Simulation summary

one Ta atom on free-standing monolayer 1H-WSe2 with two Se vacancies, one in each face and as close as they can be, where it lands by r²SCAN+rVV10 → Ta Bader charge 0.75 e, local magnetic moment on the Ta atom from Hirshfeld partitioning 0.06 μ_B, total spin magnetic moment 1 μ_B, shortest tantalum–tungsten distance 2.52 Å, shortest tantalum–selenium distance 2.91 Å
amorphous Al₂O₃ sandwiched between TaN(001) electrodes with 4.8 additional O atoms/nm², Ta atom (bonded to 6 N at 2.18 to 2.34 Å and 2 Ta at 2.77 to 2.82 Å; 2.3 Å into the electrode from the electrode's outer plane) in a stack by DFT (r2SCAN) (remark: one small model of the interface; the stack has a lower, rebuilt form) → net atomic charge of Ta from Bader analysis of the ground state 1.62 e
clean (100) facet of the cubic polymorph of TaN (distorted structure), surface Ta atom (bonded to 5 N, and to C of the adsorbate; 0.7 Å below the adsorbate-free surface's top heavy atom) beside reacted SiMe3(NHSiMe3) (split into C3H10NSi (on Ta) and C3H9Si (on Ta)), adsorbate coverage of 0.65 per nm² by r²SCAN on r²SCAN+rVV10 geometries (remark: the thin slab distorts; the surface is metastable, as it has a lower form; other products may be lower) → Bader atomic charge q(Ta) in the electronic ground state 1.84 e, Bader atomic charge q(Ta) in the core-hole final state, hole charge counted 1.35 e
Rh (Fm-3m), Ta on Rh's site at the top of the slip by 1/6[11-2] on (111) by DFT (r2SCAN) → net atomic charge of Ta from Bader analysis, site nearest the fault plane 1.61 e, nearest-neighbour distance of Ta at the site closest to the fault plane 2.63 Å, Bader charge of Ta far from the fault 1.62 e, shortest bond length of Ta in the bulk-like region away from the fault 2.681 Å, V_rel (far from the fault) 3.5 Å3
hydroxylated monoclinic HfO2(001), with 7.6 bridging OH per nm², Ta atom (in Cl4Ta; bonded to 4 Cl, and to 2 O of the surface) of the adsorbed product of the step O-H* + TaCl5 → O-TaCl4* + HCl, coverage 0.95 per nm² by r²SCAN on r²SCAN+rVV10 geometries (remark: the product may have lower forms) → Bader atomic charge q(Ta) in the electronic ground state 2.67 e, Bader atomic charge q(Ta) in the core-hole final state, hole charge counted 2.42 e, screening electrons gained by the adsorbate with the core hole (Bader count, which overstates charge transfer) 0.48
amorphous SiO₂ with 4.1 OH groups/nm², Ta atom (bonded to 5 F, and to O of the surface) of intact adsorbed TaF5, adsorbate coverage of 0.69 per nm² by r²SCAN on r²SCAN+rVV10 geometries (remark: one small patch, and a learned potential made the glass; the surface is metastable, as it has a lower form) → Bader atomic charge q(Ta) in the electronic ground state 3.15 e, Bader atomic charge q(Ta) in the core-hole final state, hole charge counted 3.14 e, screening electrons gained by the adsorbate with the core hole (Bader count, which overstates charge transfer) 0.18
hydroxylated α-Al₂O₃(0001) surface with 15.3 bridging OH groups per nm², Ta atom (in C8H24N4Ta; bonded to 4 N, and to O of the surface) of the adsorbed product of the step O-H* + Ta(NMe2)5 → O-Ta(NMe2)4* + HNMe2, adsorbate coverage of 0.73 per nm² by r²SCAN on r²SCAN+rVV10 geometries (remark: the product may have lower forms) → Bader atomic charge q(Ta) in the electronic ground state 2.62 e, Bader atomic charge q(Ta) in the core-hole final state, hole charge counted 2.36 e, screening electrons gained by the adsorbate with the core hole (Bader count, which overstates charge transfer) 0.29
tantalum interstitial in amorphous Ta₃₆Si₁₄N₅₀, relaxed from the largest voids, site-averaged by DFT (r2SCAN) (remark: a learned potential made the glass) → Bader charge of Ta at rest 1.87 e, volume assigned to tantalum at rest by Bader partitioning of the charge density 12.9 Å3, μ(Ta) at the equilibrium site 0.0 μ_B, separation of the tantalum atom from its closest neighbor in the relaxed state 2.01 Å
bare Ta(110) slab, surface Ta atom (bonded to 10 Ta; level with the surface's top heavy atom; one of 16 alike) by r²SCAN on r²SCAN+rVV10 geometries → Bader atomic charge q(Ta) in the electronic ground state -0.13 e, Bader atomic charge q(Ta) in the core-hole final state, hole charge counted -0.81 e
bare Mo(110) slab, Ta atom (in Cl3Ta; bonded to 3 Cl, and to 4 Mo of the surface) of reacted TaCl5 (split into Cl3Ta (on Mo) and 2 × Cl (on Mo)), adsorbate coverage of 0.89 per nm² by r²SCAN on r²SCAN+rVV10 geometries (remark: other products may be lower) → Bader atomic charge q(Ta) in the electronic ground state 1.39 e, Bader atomic charge q(Ta) in the core-hole final state, hole charge counted 0.86 e, screening electrons gained by the adsorbate with the core hole (Bader count, which overstates charge transfer) 1.36
isolated Ta atom on substrate-free 1H-MoS₂ single layer with a same-side S vacancy pair on nearest-neighbour sites of the upper face, as-landed position, atom supplied from below by r²SCAN+rVV10 → Ta Bader charge 1.42 e, local magnetic moment on the Ta atom from Hirshfeld partitioning 0.46 μ_B, total spin magnetic moment 1 μ_B, shortest tantalum–sulfur distance 2.23 Å, shortest tantalum–molybdenum distance 2.43 Å
iridium (Fm-3m), tantalum replacing iridium at the intrinsic stacking fault on the (111) plane by DFT (r2SCAN) → net atomic charge of Ta from Bader analysis, site nearest the fault plane 1.76 e, nearest-neighbour distance of Ta at the site closest to the fault plane 2.71 Å, Bader charge of Ta far from the fault 1.76 e, shortest bond length of Ta in the bulk-like region away from the fault 2.712 Å, V_rel (far from the fault) 2.8 Å3
amorphous HfO2 between TaN(001) electrodes, Ta atom (bonded to 1 O at 2.15 Å and 5 N at 2.17 to 2.26 Å; in the electrode's outer plane) in a stack by DFT (r2SCAN) (remark: one small model of the interface) → net atomic charge of Ta from Bader analysis of the ground state 1.97 e
lone tantalum atom on a free-standing one-layer 1T-HfSe₂ membrane with one missing Se atom in the top face, as adsorbed, incident from above by r²SCAN+rVV10 → Ta Bader charge 0.30 e, local magnetic moment on the Ta atom from Hirshfeld partitioning 0.58 μ_B, total spin magnetic moment 1 μ_B, shortest tantalum–selenium distance 2.54 Å, shortest tantalum–hafnium distance 2.81 Å
amorphous SiO₂ sandwiched between TaN(001) electrodes with 4.0 additional O atoms/nm², Ta atom (bonded to 1 O at 1.97 Å and 5 N at 2.13 to 2.40 Å; in the electrode's outer plane) in a stack by DFT (r2SCAN) (remark: one small model of the interface) → net atomic charge of Ta from Bader analysis of the ground state 2.29 e
lone tantalum atom on a free-standing one-layer 1T-HfS₂ membrane with one missing S atom in the top face, as-landed position, atom supplied from below by r²SCAN+rVV10 → Ta Bader charge 0.80 e, shortest tantalum–sulfur distance 2.34 Å, shortest tantalum–hafnium distance 2.92 Å
monoclinic-phase HfO₂(001) capacitor with TaC(001) electrodes, Ta atom (bonded to 1 O at 2.19 Å and 5 C at 2.20 to 2.30 Å; in the electrode's outer plane) in a stack by DFT (r2SCAN) (remark: one small model of the interface) → net atomic charge of Ta from Bader analysis of the ground state 2.14 e
Ru (Fm-3m), Ta on Ru's site at the coherent twin boundary on (111) by DFT (r2SCAN) → net atomic charge of Ta from Bader analysis, site nearest the fault plane 1.41 e, nearest-neighbour distance of Ta at the site closest to the fault plane 2.696 Å, Bader charge of Ta far from the fault 1.39 e, shortest bond length of Ta in the bulk-like region away from the fault 2.714 Å, V_rel (far from the fault) 4.3 Å3